Calculated properties

Compound  Functional  Remark  Log10 of the forward rate constant in s⁻¹ (200 °C)  Log10 of the forward rate constant in s⁻¹ (300 °C)  Log10 of the forward rate constant in s⁻¹ (400 °C)  Log10 of the backward rate constant in s⁻¹ (300 °C, per site at unit coverages)  Log10 of the reaction probability per collision from the gas (300 °C)
cyclo[CH(SiH3)CHCHCHCH]* → Cp(ads) + SiH3* on the Co/Si-terminated (110) surface of CoSi2  harmonic transition-state theory on RPBE//rev-vdW-DF2  it probably has a faster way to split  -11.8  -7.6  -4.7  -11.4  -25.2